First-principles data

Crystal  Symmetry  Functional  Resistivity at 300 K of a square wire 8 nm wide in r2SCAN [μΩ cm]
Tc2NbGe  Fm-3m, cubic  r²SCAN  23.5
In2AuSr  Cmcm, orthorhombic  r²SCAN  40.4